Computed values

Laves phase KBi₂, (110) surface / r2SCAN+rVV10 / WF: 3.4 eV
Hf8C2O (C2/m), (110) surface / r2SCAN meta-GGA / WF: 3.5 eV